First-principles data

Crystal & System & Method & Mean anion travel with respect to the cation sublattice [angstrom] & Effective anion charge averaged over the switching path [e] \\
\hline
polar o-phase HfO$_{2}$ (Pca2_1) doped with Al on 6.25% of cation sites, with 1.56% of the O sites vacant for charge compensation and a further 1.56% vacant uncompensated & all stresses relaxed to zero, one SQS model Hf$_{30}$Al$_{2}$O$_{62}$, homogeneous (not domain-wall) switching with polar and spacer layers swapped & r2SCAN+rVV10 & 0.491 & -1.96 \\